Computed values

RPBE on r²SCAN+rVV10 geometries gives a ferroelectric o-phase (Pca21) Hf0.5Zr0.5O2 (001) layer between two grounded O-terminated IrO2 (100) contacts (8 cation planes thick, ordered alloy, rutile IrO2 strained to fit the film, abrupt single-domain model, polarization counted from cubic fluorite, with 1/2 N added for each outermost cation at its top interface, polarized toward the top interface) (remark: the same calculation in HSE06 missed its lab check) an electron barrier (interface that the polarization points away from) of 3.15 eV, an electron barrier (interface that the polarization points toward) of 2.42 eV, a hole barrier (interface that the polarization points away from) of 0.96 eV and a hole barrier (interface that the polarization points toward) of 1.69 eV. r²SCAN predicts that ferroelectric orthorhombic ZrO2 (space group Pca21) with 3.12% of the anion sites occupied by N and 3.12% by Cl (stress-free, Zr32O60N2Cl2 cell, uniform polarization reversal with oxygen crossing the cation planes, through Pbcm) (remark: the same calculation in r2SCAN+rVV10 missed its lab check; real films switch at far lower fields) has an intrinsic coercive field from the path's steepest slope (forward) of 12.9 MV/cm and an intrinsic coercive field from the path's steepest slope (backward) of 12.7 MV/cm. GGA-PBEsol predicts that the band of the C-H stretch of CH3 bonded to N (the higher in wavenumber of 2 such; one mode per cell) at the reacting site after the step SiMe2(NMe2)2 → SiMe2(NMe2)* + NMe2* on bare monoclinic HfO2(-111) (1.3 nm² cell) (remark: such values missed their lab check in r2SCAN+rVV10; the product may have lower forms) has a harmonic wavenumber of 3032 cm-1. PBEsol on r²SCAN+rVV10 geometries gives a Wulff-shaped particle of θ (C2/m) Al2O3 (with water at a chemical potential of -1.5 eV from a free molecule's energy at 0 K, from bulk and surface energies alone) (remark: the same calculation in r2SCAN+rVV10 missed its lab check) an equivalent sphere diameter below which it is more stable than the α (corundum, R-3c) phase (at that phase's density) of 3.4 nm. TASK on r²SCAN geometries gives orthorhombic Pmc2₁ MgZnO2 with Cl at 1.3×10²¹ cm⁻³ on 3.12% of O sites (ordered alloy, periodic array of neutral dopants, site beside 2 Mg and 2 Zn, at the undoped r2SCAN lattice, site symmetry m, no spin-orbit coupling) (remark: not checked against measurements; another form is close in energy, and other methods may prefer it) a number of free electrons per dopant of 1. r²SCAN+rVV10 predicts that Ta(NtBu)(NEt2)3 adsorbed on bare TiN(111), ending in Ti (coverage 0.68 per nm², intact) (remark: the slab's magnetism is unchecked; the slab's magnetism is probably much exaggerated; at best metastable, as a reacted form is lower in r2SCAN+rVV10) has a net Bader charge on the adsorbate of -2.37 e, a work function change on adsorption of -1.88 eV and a magnitude of the adsorbate's Hirshfeld spin moment of 0.98 μB. HSE gives a Si vacancy near the interface of Al2O3 on Si(001) (0.4 Å into the Si from interface 2, the lower (001) face of Si against Al2O3, at a site bonded to 2 O + 2 Si) (remark: one site in one model; one charge is only metastable; includes a wider rearrangement of the stack; the carrier is trapped on other atoms nearby; its rebonding leaves an atom further out short of a bond; not converged with the cell's size; this method missed its lab check; includes rebonding) a vertical level above valence band of Si (charge +1 to 0) of 0.76 eV, a relaxation energy after the vertical transition (charge +1 to 0) of 1.01 eV and a mass-weighted displacement ΔQ between the charge states (+1/0) of 7.7 amu^½ Å. HSE gives the F_O–F_O pair in zircon-type ZrSiO4 (charge +1, spin 1/2, about C2 symmetry, nucleus: O with 1 Si at 1.63 Å and 2 Zr at 2.14 to 2.25 Å, 4.28 Å from the atom with the most spin, mean of 2 alike) (remark: this charge is never the stable one) an isotropic ¹⁷O hyperfine coupling a of -1.05 MHz, an axial ¹⁷O hyperfine coupling b (A∥ = a + 2b) of -0.15 MHz, a quadrupole coupling eQVzz/h of ¹⁷O of -2.74 MHz, a field-gradient asymmetry η of 0.87 and a net spin on the atom (in its Voronoi cell) of 0.001 electrons.